| Crystal | Space group | Functional | Result |
|---|---|---|---|
| NbS$_{3}$ | P2$_{1}$/m, monoclinic | r2SCAN+rVV10 | interband ε2 (0.5 eV) 19; interband ε2 (0.75 eV) 4.7; interband ε2 (1 eV) 4.2; interband ε2 (1.25 eV) 4.7; interband ε2 (1.5 eV) 4.2; interband ε2 (2 eV) 4.8 |
| Sc2Cu3Ga | Fmmm | DFT-r2SCAN | nearest neighbours (Cu–Ga) 2.43 Å; nearest neighbours (Cu–Cu) 2.44 Å; nearest neighbours (Sc–Cu) 2.87 Å |
| Lu$_{2}$PbS$_{4}$ | Pnma, orthorhombic | DFT-r2SCAN | elastic constant (C11) 86.9 GPa; elastic constant (C12) 33.6 GPa; elastic constant (C13) 45.2 GPa; elastic constant (C22) 130 GPa; elastic constant (C23) 47.8 GPa; elastic constant (C33) 127 GPa |
| CuNa$_{5}$F$_{8}$ | Cmmm, orthorhombic | DFT-HSE06 | calculated least direct gap 3.99 eV |